[r2SCAN meta-GGA] ScZrAs2 (space group I4_1/amd, tetragonal): bulk modulus = 110 GPa
[r2SCAN+rVV10] CoGa11Se30 (space group P1, triclinic): bulk modulus = 22 GPa
[r2SCAN meta-GGA] V2Rh5Si (space group Pbam, orthorhombic): bulk modulus = 251 GPa
[r2SCAN meta-GGA] LiCu2PS4 (space group I-42m, tetragonal): bulk modulus = 67 GPa
[r2SCAN meta-GGA] Ag2MgGeS4 (space group Pc): bulk modulus = 59 GPa
[r2SCAN+rVV10] yttrium tritelluride (YTe3) (space group Cmcm, orthorhombic): bulk modulus = 46 GPa
[r2SCAN+rVV10] RuMo7Se16 (space group P1, triclinic): bulk modulus = 47 GPa
[r2SCAN meta-GGA] CaMg2F6 (space group P-31m, trigonal): bulk modulus = 82 GPa